First-principles data

Formula  Space group  Case  Theory  Remark  Result
AlCl adsorbed on the Ni (111) facet  -  -  r²SCAN+rVV10//rev-vdW-DF2  the same calculation in rev-vdW-DF2 missed its lab check  adsorption energy ΔE_ads (exothermic negative) -3.30 eV; reaction energy of formation from solid aluminum, gaseous HCl and gaseous H2 -2.53 eV
gas-phase reaction Hf(NEtMe)4 + H2O → Hf(NEtMe)3(OH) + HNEtMe  -  -  PBE0-D3(BJ)  not checked against measurements; the reactants first form a complex; the barrier from the reactants' complex may be much higher  one-step activation enthalpy at 298 K relative to the separated reactants -22.2 kJ mol⁻¹; activation entropy ΔS‡ at 298 K and 1 bar, elementary step, referenced to the isolated reactants -164 J/(mol K)
Mo(110) (clean surface)  -  F atom (bonded to Si) of intact adsorbed SiF4, coverage 0.89 × 10¹⁴ cm⁻²  PBEsol ΔSCF on r²SCAN+rVV10 geometries  its lab check passed, but had no case like this; at best metastable, as a reacted form is lower  F 1s core-level binding energy (CLBE, Fermi-level reference, aligned to one measured peak) 685.86 eV
β-trisilicon tetranitride  P63/m  Pd on the Si site (PdSi), total magnetization (μB): 2 for q = -2, 1 for q = -3  DFT-r2SCAN  this method missed its lab check  charge-state transition level (−2/−3) referenced to the VBM 3.37 eV; charge-state transition level (−2/−3) under the CBM 1.62 eV
monoclinic hafnium(IV) oxide  P21/c  Sn on the Hf site (SnHf), neutral defect, directionally averaged  r²SCAN + T-matrix and Boltzmann transport  this method missed its lab check; the host's anharmonic force constants fit less well than usual  defect concentration n_d that lowers κ_L by 10% at 300 K 2e+20 per cm³
Ni_5 cluster on low-cristobalite SiO2(101) with 4.9 single silanol groups per square nanometre  -  lowest-energy isomer identified, without surface reaction  r²SCAN+rVV10  this method missed its lab check; may include a change of the surface itself; rests on an intact structure that is metastable against reacting with the surface  energy cost of splitting off one atom as an isolated adatom 2.20 eV
TiF2 on Si-precovered (8.8 nm⁻²), Si-terminated C54-TiSi2(111)  -  periodic surface cell of 1.36 square nanometres  optB88-vdW//rev-vdW-DF2  the same calculation in rev-vdW-DF2 missed its lab check on clean surfaces  reaction energy of formation from solid titanium, gaseous HF and gaseous H2 -3.92 eV; shift in adsorption energy vs. the clean surface (positive if weaker) -0.22 eV
PdAsSe  P213  r2SCAN lattice parameters and atomic positions  r²SCAN+SOC  -  ρ₀λ product (constant mean free path approximation) 17.7 ×10⁻¹⁶ Ω m²
an isolated pair of neutral O and Tl atoms  -  lowest electronic state found, spin-unrestricted  scalar-relativistic r²SCAN  -  ⟨S²⟩ value at R = 0.5 Å 0.76; ⟨S²⟩ value at R = 0.6 Å 0.76; ⟨S²⟩ value at R = 0.7 Å 0.76; ⟨S²⟩ value at R = 0.8 Å 0.75; ⟨S²⟩ value at R = 0.9 Å 0.75; ⟨S²⟩ value at R = 1 Å 0.75
amorphous Al2O3 with 7.2 OH per nm²  -  reaction O-H* + WCl5 → O-WCl4* + HCl at a full inhibitor layer of acetylacetone (enol) (bound by Hacac + OH* → C5H7O2* + H2O; 3.6 per nm²), less one molecule per cell,, 1.11 nm² cell  rev-vdW-DF2//r²SCAN+rVV10  not checked against measurements; one patch of a glass that a learned potential made; the slab has a lower form; the top may be a constrained point on the way into the layer  TS energy relative to separated reactants -0.38 eV; ΔE_TS = E_TS(with inhibitor) − E_TS(without inhibitor), best site on each surface 0.83 eV
step in which adsorbed CH3NC(CH3)NCH2 and adsorbed O react to give adsorbed CH3NC(CH3)NCH and adsorbed OH on Ru(10-15)  -  -  r²SCAN+rVV10//rev-vdW-DF2  the same calculation in rev-vdW-DF2 missed its lab check  E_a relative to separately adsorbed reactants 1.82 eV
Si vacancy near the SiO2/Si(110) interface  -  4.7 Å into the Si from interface 1, at a site bonded to 4 Si  DFT-r2SCAN  one site in one model; the same calculation in HSE06 missed its lab check  E_t − E_v (0/-1), Si 0.48 eV
CoAl  Pm-3m  free-standing 0.84 nm diameter [111] nanowire, 24 atoms per repeat, as Al12Co12  DFT-PBEsol  this method missed its lab check on elements' work functions  work function Φ 4.66 eV
gas-phase protolysis Ir(EtCp)(chd) + HCOOH → Ir(HCOO)(chd) + EtCpH  -  EtCpH: 1-ethylcyclopentadiene, chd: 1,3-cyclohexadiene  ωB97X-D3(BJ)  -  interatomic distance R(Ir-O) of the newly created bond in the first product 2.16 angstrom; BO_Mayer(Ir–O) of the new bond in product 1 0.81; Hirshfeld charge of Ir in the first product 0.19 e; d(H–C) of the new bond in the second product 1.11 angstrom; Mayer bond order (MBO) of the newly formed H–C bond in the second product 0.92
gaseous WF5(SH)⁻  -  doublet, anion of: pentafluoro(sulfanyl)tungsten  ωB97X-D3(BJ)  -  shortest central atom–ligand distance d(W–F) 1.868 angstrom; max. central atom-ligand distance d(W-F) 1.938 angstrom; W-S internuclear distance 2.384 angstrom; min ∠F-W-F 87 deg; largest F–W–F bond angle 180 deg; min ∠F-W-S 90 deg
amorphous Si3N4 surface with 4.3 NH2 and 4.3 NH groups per nm², as against an amorphous SiO2 surface with 4.1 OH groups per nm²  -  initial uptake of (ethylcyclopentadienyl)(pyrrolyl)ruthenium with no inhibitor, precursor pressure of 10 Pa  transition-state theory on optB88-vdW//r²SCAN+rVV10 (no better than guessing on published processes)  r2SCAN+rVV10 missed its lab check on sticking probabilities; first steps on ideal surfaces, not a film's selectivity; one patch of a glass that a learned potential made; the limits are for a further step that takes 1 s or no time; the slab has a lower form; this approach missed its lab check on selectivity; uptake on SiO2 is rough  lower limit of the base-10 logarithm of the rate of uptake on Si3N4 relative to that on SiO2 at 250 °C -11.9; upper limit of the base-10 logarithm of the uptake rate on Si3N4 relative to SiO2 at 250 °C -9.5
COS(ads) on TiN(111) with NH termination, one NH on every next nitrogen lattice site  -  coverage 1.08 per nm², reacted: CHNSO (with NH from the surface, on Ti)  r²SCAN+rVV10  not checked against measurements; an idealized termination; other products may be lower  energy of reactive adsorption from the gas phase, negative for exothermic adsorption -0.51 eV
HCO* → CH* + O* on the Si-terminated TaSi2(10-12) surface  -  -  harmonic transition-state theory on r²SCAN+rVV10//rev-vdW-DF2  the same calculation in rev-vdW-DF2 missed its lab check on barriers  log10(k_f/s⁻¹) at 200 °C 10.6; log10(k_f/s⁻¹) at 300 °C 11.1; log10(k_f/s⁻¹) at 400 °C 11.4
the reaction Al(CH3)F2* → Al(CH3)F* + F* on Rh(211)  -  -  harmonic transition-state theory on rev-vdW-DF2  this method missed its lab check on barriers  log10(k_f/s⁻¹) at 200 °C 2.7; log10(k_f/s⁻¹) at 300 °C 4.5; log10(k_f/s⁻¹) at 400 °C 5.8; log10 of the reverse rate coefficient in s⁻¹ per surface site at 300 °C, for unit coverages of the reacting species 10.5; common logarithm of the reaction probability per molecule striking the surface from the gas at 300 °C 0.0
Si(100)-(2×1), with one H on each dimer atom  -  reaction Si-H* + SiH4 → Si-SiH3* + H2, 1.18 nm² cell  ωB97M-V//r²SCAN+rVV10 with a CCSD(T) cluster correction  r2SCAN+rVV10 missed its lab check on barriers  TS energy relative to separated reactants 2.67 eV
Ta–O bond cleavage in TaO(OH)2-OTaO(OH)2 (a cluster model of Ta2O5) by OH⁻ in aqueous solution  -  3 extra explicit H2O, [etchant] = 1 M, hydrolysis pathway  ωB97M-V/SMD//B3LYP-D4  this method missed its lab check; includes the metal's uptake of water; the metal may hold too few waters; forms with a further bridge, which can be much lower, were left out  ΔE_elec of the reactant complex vs. separated reactants -202.5 kJ mol⁻¹; transition-state electronic energy for Ta–O bond cleavage relative to separated reactants -131.0 kJ mol⁻¹; electronic energy ΔE of the product complex referenced to the free reactants -157.6 kJ mol⁻¹
Mg-doped polar orthorhombic ZrO2 (Pca2₁) with Mg on 3.12% of cation sites and charge-compensating vacancies on 1.56% of O sites  -  on a (111) polar-phase template at +1% epitaxial strain, in its own energetically favored orientation, one Zr31MgO63 quasirandom configuration  HSE06 on r²SCAN+rVV10 geometries  not checked against measurements  computed E_gap (counting any defect levels) 5.14 eV
free pair of neutral copper and palladium atoms  -  lowest-lying state found, measured from the free-atom dissociation limit  scalar-relativistic MP2  not checked against measurements  interaction energy at a separation of 0.9 Å 216.1 eV; interaction energy at a separation of 1 Å 135.1 eV; interaction energy at a separation of 1.1 Å 84.75 eV; interaction energy at a separation of 1.2 Å 53.34 eV; interaction energy at a separation of 1.4 Å 20.13 eV; interaction energy at a separation of 1.5 Å 12.41 eV
OSG (SiCOH) with one methyl group per Si atom (modeled as Si22C22O33H66)  -  reaction Si-CH3 + H2 → Si-H + CH4 of one molecule with one Si-CH3 bond, unreacted molecule beside one 1.85 Å bond chosen for a low-energy saddle point, where the attacked Si has 2 O and 2 C neighbours and the leaving C has 3 H and 1 Si, its other bonds lying at 111°, 111° and 113° to this one  r²SCAN+rVV10  the glass is a bond-switching model  distance between the attacked Si and the leaving C 1.85 angstrom; Si–H attack distance (target atom to the attacking atom of the molecule) 3.79 angstrom; attacking hydrogen–transferred hydrogen separation 0.75 angstrom; distance of the transferred hydrogen atom from the leaving carbon atom 3.52 angstrom
diamond (carbon)  -  substitutional Rh impurity (RhC), most stable geometry for each charge state  DD-r²SCAN  -  lowest principal value of the force dipole tensor at defect charge q = 0 (positive when it dilates the crystal) 31.3 eV; intermediate eigenvalue of the elastic dipole tensor in charge state 0 (positive for lattice expansion) 31.3 eV; largest principal value of the elastic dipole tensor in charge state 0 (positive for lattice expansion) 44.2 eV
gaseous Ta(O)Me2  -  name: dimethyloxotantalum  ωB97X-D3(BJ)  -  Hirshfeld charge on Ta 0.69 e; Hirshfeld charge on O -0.40 e; charge per CH3 ligand (Hirshfeld) -0.15 e; spin population (Hirshfeld) of the tantalum atom 0.95; spin population (Hirshfeld) of the oxygen atom -0.01; sum of Hirshfeld atomic spin populations within each CH3 ligand 0.03
the gas-phase dissociation MnCl(CO) → MnCl + CO  -  -  r²SCAN-D4//ωB97X-D3(BJ)  not checked against measurements  dissociation energy at 0 K 0.96 eV
wurtzite ZnO with Cd on 16.7% of the cation sites  -  stress-free, one quasi-random Zn40Cd8O48 cell, single domain  DFT (LDA)  not checked against measurements; the gap is narrow, which makes responses unsure  e33 1.39 C/m2; e31 -0.70 C/m2; e15 -0.55 C/m2; e31,f piezoelectric coefficient of a substrate-clamped film -1.48 C/m2
F on O's site in amorphous Ga-Zn oxide (Ga:Zn = 5:1)  -  at an O site originally bonded to Ga at 1.83 Å, Ga at 1.84 Å, Ga at 1.92 Å, Fermi level at the conduction band minimum, against ½F2 and ½O2  HSE06 (relaxed in HSE06)  a learned potential made the glass; not checked against measurements; one site in one model; the ion has left its site, so it's more like an interstitial near a neutral vacancy  E_f (q = -1) 0.55 eV
palladium vacancy in amorphous Pd78Cu6Si16  -  site-averaged  DFT-r2SCAN  not checked against measurements; a learned potential made the glass; sites were chosen for an easy hop of the host's atom  vacancy formation energy relative to bulk Pd 1.10 eV
wurtzite GaN with Sc on 25% of the cation sites  -  (0001) film at 0% biaxial strain, one quasi-random Ga36Sc12N48 cell, uniform polarization reversal through the layered hexagonal structure  r²SCAN+rVV10  not checked against measurements  energy barrier for polarization reversal 385.1 meV per formula unit; total energy change on polarization reversal with the dopant configuration frozen 2.2 meV per formula unit
gaseous Ta(NMe2)4  -  name: tetrakis(dimethylamido)tantalum  B2GP-PLYP-D3(BJ)//ωB97X-D3(BJ)  not checked against measurements; the ion is at best metastable  electron affinity (adiabatic) -0.32 eV; VDE of the anion 0.80 eV